Calculated properties

Task: estimate the DFT-PBEsol result for the (1 0 0) surface plane of tetragonal ordered In0.75Ga0.25P in I-42m (14.4 Å film).
Answer: electron affinity 4.12 eV